Calculated properties

When a (11-20) slab of Zr<sub>4</sub>InC<sub>2</sub>S [P-6m2, no. 187] (8.4 Å thick film) is calculated with r²SCAN, the density of electronic states g(E) within roughly 0.2 eV on either side of the Fermi level is 0.581 states/eV per atom.
When Al<sub>2</sub>In<sub>2</sub>NPAs<sub>2</sub> [Pmm2, no. 25] is calculated with r²SCAN, the density of electronic states g(E) within roughly 0.4 eV on either side of the Fermi level is 0.047 states/eV per atom and the E<sub>mix</sub> (ref. In<sub>4</sub>NPAs<sub>2</sub> and Al<sub>4</sub>NPAs<sub>2</sub>, both Pmm2) is 44.15 meV atom⁻¹.
We ran PBEsol on a (100) slab of NbSn<sub>2</sub> [I4/mmm, no. 139] (3.6 Å thick film) and found that its surface energy σ is 1.5 J m⁻².
We ran r²SCAN on the (001) surface of Ba2PN3 [P-1] (12.5 Å film) and found that its E<sub>vac</sub> − E<sub>CBM</sub> is 1.1 eV.
When substitutional Sb on the As site (next to 6 Os and 3 Zr) in ZrOsAs [P31m, no. 157] (1/9 substitution) is calculated with rSCAN (remark: doubtful: it includes the strain energy of another functional's geometry), the energy of substitution is 1.0 eV.
When Cu<sub>3</sub>AsSe<sub>4</sub> [Pmm2, no. 25] is calculated with PBEsol, the density of electronic states g(E) within roughly 0.4 eV on either side of the Fermi level is 0.524 states/eV per atom.
When Hf<sub>2</sub>ZrC<sub>2</sub>N [Cm, no. 8] is calculated with r²SCAN, the mean atomic volume is 12 A^3/atom.
We ran MACE-MPA-0 (machine-learned potential) on Cu<sub>2</sub>SiTe<sub>3</sub> [Cm, no. 8] and found that its mean atomic volume is 27 A^3/atom.
When the (10-11) surface of MgCu6Zn6 [P6/mmm] (7.6 Å film) is calculated with PET-MAD-S 1.6 (machine-learned potential), the surface energy σ is 1.4 J m⁻².
We ran r2SCAN-L on PtAg<sub>3</sub>HgCu<sub>3</sub> [Pmmm, no. 47] (remark: doubtful: it includes the strain energy of another functional's geometry) and found that its E<sub>form</sub> is 0.1 eV per atom.
When Zr<sub>2</sub>IrCo<sub>3</sub> [R-3m, no. 166] is calculated with r²SCAN, the cell length a is 4.888 Å and the lattice parameter c is 12.40 Å.
When substitutional Pd on the Cu site (site 1 of 7) in Ni<sub>5</sub>Cu<sub>7</sub> [P3m1, no. 156] (14.3% Pd doping) is calculated with BEEF-vdW, the density of electronic states g(E) within roughly 0.4 eV on either side of the Fermi level is 0.981 states/eV per atom, the electron spin polarization in an energy window around E<sub>F</sub> is -45.67 % and the max. atomic spin moment m<sub>s</sub> is 0.676 μ_B.
We ran r2SCAN+rVV10 on a (0001) slab of Pd<sub>3</sub>In [P6<sub>3</sub>/mmc, no. 194] (15.9 Å thick film) (remark: doubtful) and found that its density of electronic states g(E) within roughly 0.2 eV on either side of the Fermi level is 0.653 states/eV per atom.
When a (001) slab of V<sub>11</sub>Fe [Immm, no. 71] (12.4 Å thick film) is calculated with HISS, the computed energy band gap is 0.0 eV.
When MnNi3 [P63/mmc] is calculated with PBEsol, the E<sub>form</sub> is -0.1 eV per atom.
We ran vdW-DF3-opt1 on a neutral Sc self-interstitial in ScAsTe [P4/nmm, no. 129] (24-atom simulation cell, with respect to the elemental phases) (remark: doubtful: it includes the strain energy of another functional's geometry) and found that its energy of formation is 0.0 eV.